DFT results

formula; case; theory; isotropic hyperfine interaction with the oxygen-17 nucleus [MHz]; ¹⁷O dipolar hyperfine coupling T (A∥ = a_iso + 2T) [MHz]; CQ(¹⁷O) [MHz]; spin density integrated over the atom's Voronoi cell [electrons]
B4 ZnO; S–Cu complex (S_O–Cu_Zn), charge 0, spin 1/2, about Cs symmetry, nucleus: O with 4 Zn at 1.98 to 1.99 Å, 2.85 Å from the atom with the most spin; DD-PBE0 on HSE06 geometries; -4.11; -1.56; 0.42; 0.008